Calculated properties

- LaCo2Ge2 (space group I4/mmm), (100) facet, thickness t = 8.0 Å: GGA-PBEsol density of states within about 0.2 eV of the Fermi level 0.706 states/eV per atom
- IrPt (space group Pmmn): GGA-PBEsol density of states within about 0.2 eV of the Fermi level 1.104 states/eV per atom, mean Fermi velocity 3.990 10⁵ m/s
- Zr2NiP (space group P21/m), (010) facet, thickness t = 3.6 Å: GGA-PBE density of states within about 0.2 eV of the Fermi level 1.240 states/eV per atom
- RhNiAs (space group P4/nmm): GGA-PBEsol density of states within about 0.2 eV of the Fermi level 0.161 states/eV per atom
- ZnGeSb2 (space group P-4m2), sheet, 3 layers: rev-vdW-DF2 density of states within about 0.2 eV of the Fermi level 0.358 states/eV per atom
- ordered Sn0.5Ge0.5 (space group P3m1): GGA-PBEsol density of states within about 0.2 eV of the Fermi level 0.149 states/eV per atom
- ordered CaSn0.5Ge0.5 (space group Amm2), (010) facet, thickness t = 7.0 Å: r²SCAN density of states within about 0.2 eV of the Fermi level 0.517 states/eV per atom
- CaSi2, (11-20) film, about 12 Å thick: PBEsol+D3(BJ) density of states within about 0.2 eV of the Fermi level 0.219 states/eV per atom
- VS2 (space group P42/mnm), (100) facet, thickness t = 17.0 Å: GGA-PBE density of states within about 0.2 eV of the Fermi level 0.827 states/eV per atom
- In, slab model of the (111) surface, thickness of about 10 Å, with substitution of the outermost In by Pb: DFT-LDA (remark: doubtful) density of states within about 0.2 eV of the Fermi level 0.467 states/eV per atom
- MnS (space group Fm-3m), (001) surface, 7.4 Å film: GGA-PBEsol (remark: not the ground state) density of states within about 0.2 eV of the Fermi level 0.431 states/eV per atom, spin polarisation near the Fermi level -2.82 %, largest spin moment on one atom 4.099 μB
- beta-Sn (space group I41/amd): LDA (VWN) density of states within about 0.2 eV of the Fermi level 0.476 states/eV per atom, mean Fermi velocity 12.74 10⁵ m/s
- B2 HfRu, (110) facet, thickness t = 13.6 Å: PW91+SOC density of states within about 0.2 eV of the Fermi level 0.537 states/eV per atom
- PdTaNbS6 (space group Cm), two-dimensional crystal, 2-layer: GGA-PBE density of states within about 0.2 eV of the Fermi level 0.155 states/eV per atom
- C49 TiSi2, (001) facet, thickness t = 7.1 Å: optB88-vdW density of states within about 0.2 eV of the Fermi level 0.446 states/eV per atom
- PtNi3, slab model of the (111) surface, slab thickness of about 8 Å: r²SCAN density of states within about 0.2 eV of the Fermi level 0.946 states/eV per atom, spin polarisation near the Fermi level -74.61 %, largest spin moment on one atom 0.970 μB
- HfNb3S8 (space group P-3m1), two-dimensional crystal, 1-layer: PBE+D3(BJ) density of states within about 0.2 eV of the Fermi level 0.415 states/eV per atom
- HfTiGe2Si2 (space group F222), (110) surface, 8.6 Å film: GGA-PBEsol density of states within about 0.2 eV of the Fermi level 0.625 states/eV per atom
- LaRh2As2 (space group P4/nmm), (100) facet, thickness t = 8.7 Å: r²SCAN density of states within about 0.2 eV of the Fermi level 0.440 states/eV per atom
- Cr3NiSb4 (space group P-3m1): DFT-LDA density of states within about 0.2 eV of the Fermi level 0.757 states/eV per atom, spin polarisation near the Fermi level -8.97 %, largest spin moment on one atom 2.650 μB
- 4H-Ag, (0001) facet, thickness t = 11.7 Å: SCC-DFTB (tight binding) density of states within about 0.2 eV of the Fermi level 0.360 states/eV per atom
- ScNbGa2 (space group P4/mmm): GGA-PBE density of states within about 0.2 eV of the Fermi level 0.676 states/eV per atom, mean Fermi velocity 2.977 10⁵ m/s
- Ir2Co3 (space group Immm), (001) surface, 19.4 Å film: r²SCAN density of states within about 0.2 eV of the Fermi level 1.112 states/eV per atom, spin polarisation near the Fermi level -35.62 %, largest spin moment on one atom 2.078 μB
- TaMo3N4, slab model of the (10-10) surface, thickness of about 7 Å, with substitution of the outermost N by C: r2SCAN+D3(BJ)+SOC density of states within about 0.2 eV of the Fermi level 0.493 states/eV per atom
- ordered Cs0.25Rb0.75 (space group Fm-3m): r²SCAN density of states within about 0.2 eV of the Fermi level 0.881 states/eV per atom, mean Fermi velocity 5.816 10⁵ m/s
- Co (space group Fm-3m), (111) surface, 16.0 Å film: GGA-PBE density of states within about 0.2 eV of the Fermi level 0.992 states/eV per atom, spin polarisation near the Fermi level -68.80 %, largest spin moment on one atom 1.755 μB
- L10 CoPt (space group P4/mmm), (101) surface, 13.1 Å film: WC density of states within about 0.2 eV of the Fermi level 1.209 states/eV per atom, spin polarisation near the Fermi level -66.56 %, largest spin moment on one atom 1.986 μB
- hcp Pb, (0001) facet, thickness t = 14.6 Å: GGA-PBE density of states within about 0.2 eV of the Fermi level 0.687 states/eV per atom
- TiTaSi4 (space group Amm2), (010) facet, thickness t = 3.5 Å: BLYP density of states within about 0.2 eV of the Fermi level 0.950 states/eV per atom
- 1T-PtSe2 (space group P-3m1): GGA-PBE density of states within about 0.2 eV of the Fermi level 0.244 states/eV per atom
- rock-salt LaS (space group Fm-3m), (001) facet, thickness t = 17.4 Å: GGA-PBEsol density of states within about 0.2 eV of the Fermi level 0.495 states/eV per atom
- TiCu2 (space group Cmcm), (001) facet, thickness t = 8.7 Å: GGA-PBEsol density of states within about 0.2 eV of the Fermi level 0.713 states/eV per atom